{"compound": "Pca2_1 HfO2 (101) slab in vacuum (8 cation layers)", "system": "P along c, 1 F⁻ added to the P+ surface and 1 H⁺ to the P− surface per 36 Å²", "method": "PBEsol on r²SCAN+rVV10 geometries", "remark": "not checked against measurements", "E_surf (mean of both faces, relative to the crystal and free HF at 0 K) [J m-2]": 1.16, "relative energy (references: bulk monoclinic P21/c and free HF, 0 K) [meV per cation]": 389.4, "E(parent bulk) − E(monoclinic P21/c bulk) [meV per cation]": 60.0, "adsorption energy ΔE_ads of HF on the bare slab, normalized per pair of surface charges added (negative if stabilizing) [eV]": -3.679}
{"compound": "a free-standing (-101) film of 8 cation layers cut from monoclinic (P21/c) Hf0.5Zr0.5O2", "system": "Hf and Zr in alternate planes, with 3 × (O added as a peroxide) on each face per 35 Å² cell", "method": "r²SCAN+rVV10", "remark": "not checked against measurements", "E_surf (mean of both faces, relative to the crystal and free O2 at 0 K) [J m-2]": 2.31, "relative energy (references: bulk monoclinic P21/c and free O2, 0 K) [meV per cation]": 631.5, "energy change on O2 uptake by the bare film to form peroxide, per oxygen atom added (negative if favored) [eV]": 0.426, "size of the vacuum-level shift from one face to the other [eV]": 0.00, "ionisation potential shift relative to the clean slab (measured from the bulk valence band maximum, averaged over the two faces) [eV]": 1.77}